Calculated properties

[r²SCAN] MgPd6Te2 (P-62m): interband ε2 (3 eV) = 13, interband ε2 (5 eV) = 5.5
[r²SCAN] CaZrNi2 (P4/mmm): interband ε2 (0.5 eV) = 38, interband ε2 (0.75 eV) = 49, interband ε2 (1 eV) = 41, interband ε2 (1.25 eV) = 23, interband ε2 (1.5 eV) = 16, interband ε2 (2 eV) = 15
[r²SCAN] NiTi2As2 (P63/mmc, hexagonal): interband ε2 (3 eV) = 14, interband ε2 (5 eV) = 8.0
[r2SCAN+rVV10] BiAuBa (I41md, tetragonal): interband ε2 (3 eV) = 9.3, interband ε2 (5 eV) = 6.7